Simulation summary

We ran PBEsol on AgFe2SbTe4 [Aem2] (+2.4% biaxial strain in the (001) plane) and found that its magnetic moment is 0.03 μB per atom.
We ran HSE06 on Zr3VMoC5 [Cm, No. 8] and found that its electronic density of states near the Fermi level (within about 0.2 eV) is 0.237 states/eV per atom.
We ran PBEsol on Hf2CoNiSi2Ge2 [P1, No. 1] (ordered P1 structure with 38% unlike-atom pairs) and found that its electronic density of states near the Fermi level (within about 0.4 eV) is 0.387 states/eV per atom and its total energy minus that of the Pm configuration in which 75% of pairs are unlike is -5.789 meV per atom.
When CaZnOS [P63mc] is calculated with LDA (remark: doubtful: it includes the strain energy of another functional's geometry), the heat of formation is -2.10 eV atom⁻¹.
We ran PBEsol on La2MoO6 [I-42m, No. 121] (at 12 GPa) and found that its onset energy of strong light absorption (abs. coeff. 10/μm) is 4.096 eV, its reflectance at 589 nm is 16.17 %, its index of refraction n for 589 nm light is 2.345, its 589 nm extinction coefficient is 0.000, its index of refraction n for 193 nm light is 2.385 and its 193 nm extinction coefficient is 1.458.
We ran PBEsol on Mn2FePb3 [Cmmm, No. 65] and found that its lowest Γ-point phonon frequency excluding acoustic modes (imaginary reported as negative) is 70.20 cm^-1.
We ran GLLB-SC on NaTaI6 [C2/m, No. 12] (+1% isotropic strain within the (010) plane) and found that its computed bandgap energy is 1.88 eV.
We ran TASK on MnPd3Zn4 [P4/mmm, No. 123] and found that its electronic density of states near the Fermi level (within about 0.2 eV) is 0.368 states/eV per atom, its spin polarization near the Fermi level is -10.21 % and its maximum local spin moment is 3.993 μB.
We ran PBEsol on Pb3GeS2Se2 [Cmmm, No. 65] and found that its reflectance at 589 nm is 57.85 %, its index of refraction n for 589 nm light is 5.840, its 589 nm extinction coefficient is 2.938, its index of refraction n for 193 nm light is 0.889 and its 193 nm extinction coefficient is 1.516.
We ran r²SCAN on Fe5Ge [P4/mmm, No. 123] and found that its magnetic moment is 2.16 μB per atom.
We ran HSEsol on C4H12CuN2O6 [C2/c, No. 15] and found that its computed bandgap energy is 3.80 eV.
When Sr2SnO4 [P21/c, No. 14] (-0.8% [010] uniaxial strain) is calculated with PBEsol, the ΔE vs. the undeformed cell is 0.443 meV per atom and the σ_uniaxial (tensile > 0) is -0.931 GPa.